## WOF4(a) → WOF3(a) + F(a) on Si-terminated t-WSi2(112) predosed to a coverage of 12.1 O atoms/nm², 1.24 nm² cell
harmonic transition-state theory on RPBE//rev-vdW-DF2 results
remark: the barrier may be too high, as the path starts above the reactants' lowest state; the surface itself rearranges; the layer rearranges into a higher form than its reference, and a lower one may exist; may include a further rebuilding of the surface; DFT didn't follow the whole path; an earlier saddle may be higher
log10 γ (reaction probability per gas-phase collision with the surface, no blocking by the layer, 300 °C): -18.4

## reaction Si2H6* → 2 SiH3* on Si-terminated TaSi2(10-12) precovered with 6.5 I per nm², 1.53 nm² cell
harmonic transition-state theory on optB88-vdW//rev-vdW-DF2 results
remark: the same calculation in rev-vdW-DF2 missed its lab check on clean surfaces' barriers; the surface itself rearranges; the layer rearranges into a higher form than its reference, and a lower one may exist; the search may have missed a lower arrangement of the layer; any barrier to entering the layer is left out; no saddle, and the path may rise further
log10 γ (reaction probability per gas-phase collision with the surface, no blocking by the layer, 300 °C): -18.7